First-principles data

When γ-Si3N4 (Fd-3m) is calculated with PBEsol, the ΔE (vs. I-43d phase) is -5.77 meV atom⁻¹.
We ran PET-MAD-S 1.6 (machine-learned potential) on beta-Ge3N4 and found that its ΔE (vs. I-43d phase) is -61.08 meV atom⁻¹.